bare wurtzite ZnO(10-10), C atom (in C2H5Zn; bonded to 2 H, C and Zn) of the adsorbed product of the step ZnEt2 → ZnEt* + Et*, coverage 0.75 per nm² / r²SCAN ΔSCF on r²SCAN+rVV10 geometries (remark: its lab check passed, but had no case like this; the product may have lower forms) / C 1s BE (vs. E_vac of the adsorbate-free surface, one-point calibration to experiment): 289.25 eV
hydroxylated α-cristobalite SiO2(101) (single silanols, 4.9 OH/nm²), C atom (in C10H10LaO3; bonded to H and 2 C; C-C 1.38 to 1.49 Å) of the adsorbed product of the step O-La(C5H5)2* + O3 → O-La(C5H5)(C5H5O3)* (earlier: LaCp3 binds at O-H and loses Cp as CpH), coverage = 0.61/nm2 / r²SCAN ΔSCF on r²SCAN+rVV10 geometries (remark: its lab check passed, but had no case like this; the product may have lower forms; less sure, as electrons probably drifted into a level that the hole pulls down) / C 1s BE (vs. E_vac of the adsorbate-free surface, one-point calibration to experiment): 288.62 eV
bare Si(100) in the p(2×2) buckled-dimer reconstruction, C atom (bonded to 3 C and N; C-C 1.52 to 1.53 Å, C-N 1.55 Å) of intact adsorbed SiH2(NHtBu)2, coverage = 0.42/nm2 / r²SCAN ΔSCF on r²SCAN+rVV10 geometries (remark: its lab check passed, but had no case like this; at best metastable, as a reacted form is lower) / C 1s BE (vs. E_vac of the adsorbate-free surface, one-point calibration to experiment): 291.60 eV
non-crystalline Al2O3 carrying 7.2 fluorine atoms per nm² of surface, C atom (bonded to H and 2 C) of intact adsorbed hexafluoroacetylacetone (enol), coverage = 0.90/nm2 / PBEsol ΔSCF on r²SCAN+rVV10 geometries (remark: its lab check passed, but had no case like this; one small patch, and a learned potential made the glass; the surface is metastable, as it has a lower form; less sure, as electrons probably drifted into a level that the hole pulls down) / C 1s BE (vs. E_vac of the adsorbate-free surface, one-point calibration to experiment): 291.84 eV
pristine (0001) facet of β-phase Si3N4, C atom (bonded to 3 H and C; C-C 1.53 Å) of intact adsorbed Ru(EtCp)2, coverage = 0.67/nm2 / HSE06 ΔSCF on r²SCAN+rVV10 geometries (remark: its lab check passed, but had no case like this; the surface is metastable, as it has a lower form; partly dissociated, with a bond stretched by over 18%) / C 1s BE (vs. E_vac of the adsorbate-free surface, one-point calibration to experiment): 290.54 eV
(2×2)-O_hcp/Ru(0001) at θ_O = 0.25, C atom (bonded to 3 H and C; 2.9 Å above the adsorbate-free surface's top heavy atom; one of 2 alike) of intact adsorbed SiH2(NEt2)2, coverage = 0.57/nm2 / RPBE ΔSCF on r²SCAN+rVV10 geometries (remark: its lab check passed, but had no case like this; partly dissociated, with a bond stretched by over 18%; at best metastable, as a reacted form is lower; a bond of the surface opens) / C 1s core-level binding energy relative to EF (calibrated against one experimental peak): 285.09 eV
clean C54-TiSi2(001) slab, C atom (bonded to 3 H and C; one of 4 alike) of intact adsorbed Si(OEt)4, coverage = 0.64/nm2 / PBEsol ΔSCF on r²SCAN+rVV10 geometries (remark: its lab check passed, but had no case like this; the thin slab distorts; the surface is metastable, as it has a lower form) / C 1s core-level binding energy relative to EF (calibrated against one experimental peak): 285.14 eV
bare (-111) surface of monoclinic HfO2, C atom (bonded to 3 H and N; C-N 1.45 Å; one of 9 alike) of intact adsorbed Ta(NMe2)5, coverage = 0.76/nm2 / HSE06 ΔSCF on r²SCAN+rVV10 geometries (remark: its lab check passed, but had no case like this; partly dissociated, with a bond stretched by over 18%) / C 1s BE (vs. E_vac of the adsorbate-free surface, one-point calibration to experiment): 290.82 eV